Computed values

When Si on the Ga site (SiGa) (site 2 of 4) in AsGa<sub>4</sub>In<sub>2</sub>P<sub>5</sub> [#156] (1 out of 16) is calculated with vdW-DF3-opt1 (remark: doubtful), the calculated widest gap near the Fermi level is 0.296 eV. When the Al<sub>3</sub>As<sub>2</sub>In<sub>2</sub>P<sub>3</sub>(010) surface [#8] (6.1-Å-thick slab) is calculated with hybrid DFT (HSE06), the calculated smallest direct gap is 1.362 eV. We ran r2SCAN+SOC on a neutral Cu vacancy (site 2 of 4) in Pt2AuCu9 [P4/mmm] (48-atom cell, from the pure elements) (remark: doubtful: it includes the strain energy of another functional's geometry) and found that its formation energy is 1.40 eV. We ran DFT (PBEsol) on C<sub>3</sub>Lu<sub>2</sub>N<sub>6</sub> [#155] and found that its bulk modulus is 88 GPa.